DFT results

hybrid DFT (HSE06) predicts that orthorhombic PtAuAg2(110) surface (Pmm2, #25) (9.2-Å-thick slab) (remark: doubtful: the k-mesh, or the interpolation on it, may be too coarse) has a WF of 4.84 eV.